Task: estimate the r2SCAN-D4/SMD//B3LYP-D4 with 12 explicit outer waters result for the aqueous equilibrium [YF4(H2O)3]⁻ + F⁻ ⇌ [YF5(H2O)]²⁻ + 2 H2O (remark: the same calculation in ωB97M-V/SMD missed its lab check; the method's mean absolute error on like measurements is 1.9 log units).
Answer: lg K for complex formation at 25 °C -3.2